{"formula": "Sc2H2ClBr3", "sg": "No. 156", "case": "Te_{Br} (site 3 of 3), 1/12 substitution", "xc": "rVV10", "energy of substitution [eV]": 2.76}
{"formula": "calcium orthovanadate", "sg": "No. 12", "case": "Pd_{Ca} (site 1 of 2), 1/12 substitution", "xc": "HSE06", "remark": "doubtful: the cell's symmetry or starting geometry may have kept it from a lower structure", "energy of substitution [eV]": 7.22}
{"formula": "NiAs-type magnesium telluride", "case": "Rh_{Mg}, 1/18 substitution", "xc": "PBEsol", "energy of substitution [eV]": 2.27}
{"formula": "Ag2ClF2", "sg": "No. 70", "case": "Se_{Cl}, 1/6 substitution", "xc": "SevenNet-l3i5 (machine-learned potential)", "energy of substitution [eV]": 0.84}
{"formula": "ScZrAl", "sg": "I4mm", "case": "Ta substituting for Zr, 1 in 9", "xc": "SevenNet-l3i5 (machine-learned potential)", "remark": "doubtful: it relaxed to a cell whose proportions differ from the given one's by over 8%", "energy of substitution [eV]": 0.64}
{"formula": "Ta2Nb2MoSe10", "sg": "No. 8", "case": "Sb_{Se} (site 8 of 10), 1/30 substitution", "xc": "PET-OMat-S (machine-learned potential)", "remark": "doubtful: it includes the strain energy of another functional's geometry", "energy of substitution [eV]": 1.87}
{"formula": "5H-CaAlSi", "sg": "No. 187", "case": "As_{Si} (site 3 of 3), 1/20 substitution", "xc": "LDA", "remark": "doubtful: it includes the strain energy of another functional's geometry", "energy of substitution [eV]": -0.63}
{"formula": "scheelite-type scandium vanadate", "sg": "No. 88", "case": "Pt_{V}, 1/4 substitution", "xc": "optB88-vdW", "remark": "doubtful: it includes the strain energy of another functional's geometry", "energy of substitution [eV]": 8.54}
{"formula": "ScNi2B", "sg": "No. 153", "case": "Ag_{Ni}, 1/18 substitution", "xc": "r2SCAN+rVV10", "energy of substitution [eV]": 1.68}
{"formula": "ScIn7N8", "sg": "No. 12", "case": "O_{N} (site 1 of 4), 1/16 substitution", "xc": "vdW-DF-cx", "remark": "doubtful: it includes the strain energy of another functional's geometry", "energy of substitution [eV]": -2.48}
{"formula": "Nb2MoVS8", "sg": "No. 187", "case": "Br_{S} (site 2 of 4), 1/24 substitution", "xc": "rVV10", "energy of substitution [eV]": 0.78}
{"formula": "Zr2PtGa2", "sg": "No. 127", "case": "vanadium dopant on a Zr site, 1/12 substitution", "xc": "MACE-MPA-0 (machine-learned potential)", "energy of substitution [eV]": 1.40}
{"formula": "Mo3VS3Se5", "sg": "P3m1", "case": "Te substituting for Se (site 4 of 5), 1 in 15", "xc": "rVV10", "energy of substitution [eV]": 0.79}
{"formula": "xifengite (Fe5Si3)", "case": "Ir_{Fe} (8-fold site), 1/20 substitution", "xc": "r2SCAN", "remark": "doubtful", "energy of substitution [eV]": 0.00}
{"formula": "Pb6SnTe7", "sg": "No. 148", "case": "Cl_{Te} (next to 5 Pb and 1 Sn), 1/14 substitution", "xc": "r2SCAN", "remark": "doubtful", "energy of substitution [eV]": -0.54}
{"formula": "germanium(IV) sulfide", "sg": "No. 137", "case": "Bi_{Ge}, 1/8 substitution", "xc": "r2SCAN+D3(BJ)", "energy of substitution [eV]": 1.70}
{"formula": "tetragonal zircon BVO", "sg": "No. 141", "case": "Er_{Bi}, 1/6 substitution", "xc": "PBEsol", "energy of substitution [eV]": -5.35}
{"formula": "Zr5AgSn3", "sg": "No. 193", "case": "Al_{Ag}, 1/4 substitution", "xc": "PBEsol", "energy of substitution [eV]": -0.91}
{"formula": "CaYAuGe", "sg": "No. 216", "case": "Ga_{Ge}, 1/8 substitution", "xc": "HSE06", "energy of substitution [eV]": 0.14}
{"formula": "ZnBi2MnO6", "sg": "R3", "case": "Hg substituting for Zn, 1 in 4", "xc": "r2SCAN+rVV10", "energy of substitution [eV]": 3.54}
{"formula": "In2GaSb3", "sg": "No. 156", "case": "Hg_{Ga} (site 1 of 2), 1/8 substitution", "xc": "HSE06", "remark": "doubtful: it includes the strain energy of another functional's geometry", "energy of substitution [eV]": 0.73}
{"formula": "β-tungsten", "case": "Cu_{W} (12-fold site), 1/32 substitution", "xc": "r2SCAN", "energy of substitution [eV]": 1.11}
{"formula": "MgCu2SiTe4", "sg": "No. 121", "case": "Ga_{Si}, 1/4 substitution", "xc": "HSE06", "remark": "doubtful: it includes the strain energy of another functional's geometry", "energy of substitution [eV]": -0.24}
{"formula": "YPdAs", "sg": "P31m", "case": "Al substituting for As (next to 3 Pd and 6 Y), 1 in 9", "xc": "PBEsol", "remark": "doubtful", "energy of substitution [eV]": 2.22}
{"formula": "delafossite copper indium oxide", "case": "Au_{Cu}, 1/7 substitution", "xc": "PBEsol", "energy of substitution [eV]": 0.61}
{"formula": "VCuAl", "sg": "No. 129", "case": "Zr_{V}, 1/8 substitution", "xc": "HSE06", "energy of substitution [eV]": 1.29}
{"formula": "In2Ga3P2Sb3", "sg": "No. 8", "case": "Cd_{In} (next to 2 P and 2 Sb), 1/6 substitution", "xc": "MS0", "remark": "doubtful: it includes the strain energy of another functional's geometry", "energy of substitution [eV]": 0.32}
{"formula": "CaMgPd2Si2", "sg": "No. 164", "case": "Au_{Pd}, 1/18 substitution", "xc": "HSE06", "energy of substitution [eV]": 0.78}
{"formula": "CaYPd5Si2", "sg": "No. 123", "case": "Sc_{Y}, 1/4 substitution", "xc": "PBEsol", "energy of substitution [eV]": 0.66}
{"formula": "MgPd9Cu2", "sg": "No. 123", "case": "Zn_{Cu}, 1/8 substitution", "xc": "r2SCAN", "energy of substitution [eV]": -1.04}
{"formula": "In3GaNAs3", "sg": "P1", "case": "Si substituting for Ga, 1 in 4", "xc": "r2SCAN+SOC", "remark": "doubtful: it includes the strain energy of another functional's geometry", "energy of substitution [eV]": 0.37}
{"formula": "IrNi2", "sg": "I4/mmm", "case": "Cu substituting for Ni, 1 in 18", "xc": "r2SCAN", "energy of substitution [eV]": 0.16}